Formula & Symmetry & Theory & Result \\
\hline
palladium metaarsenate & No. 162 & r2SCAN & m$_{h}$ (∥ ab) 6.5 m₀; hole effective mass along the c axis 3.4 m₀ \\
TmNa$_{3}$I$_{6}$ & No. 5 & r2SCAN+rVV10 & hole effective mass m$_{h}$* at 4° from the (001) normal 0.94 m₀; hole effective mass at 4° from the a axis 2.5 m₀; b-axis hole effective mass 3.4 m₀ \\
HfMgBi$_{2}$O$_{6}$ & No. 14 & r2SCAN & hole effective mass m$_{h}$* at 4° from the (001) normal 1.1 m₀; b-axis hole effective mass 3.1 m₀; hole effective mass at 4° from the a axis 4.4 m₀ \\
K$_{5}$AtCl$_{4}$ & No. 166 & r2SCAN+rVV10 & m$_{h}$ (∥ ab) 1.2 m₀ \\
RhScPm$_{2}$O$_{6}$ & No. 14 & r2SCAN & hole effective mass m$_{h}$* at 23° to the [101] axis 3.5 m₀; b-axis hole effective mass 3.5 m₀; hole effective mass m$_{h}$* at 12° to the [10−1] axis 4.3 m₀ \\
C$_{12}$H$_{12}$Br$_{3}$N$_{2}$Sb & No. 2 & r2SCAN+rVV10 & hole mass m$_{h}$ at 19° off the b-axis 3.5 m₀; hole effective mass m$_{h}$* at 24° to the [1−10] axis 6.6 m₀; hole effective mass m$_{h}$* at 5° from the (001) normal 27 m₀ \\
Tl2UGeS4 & P2/m & r2SCAN+rVV10 & b-axis hole effective mass 0.56 m₀ \\
Ca$_{2}$MnCr$_{2}$O$_{8}$·2H$_{2}$O & No. 2 & r2SCAN+U & hole effective mass m$_{h}$* at 20° to the [111] axis 5.8 m₀; hole effective mass m$_{h}$* at 11° to the [1−1−1] axis 26 m₀; hole effective mass m$_{h}$* at 17° to the [01−1] axis 46 m₀ \\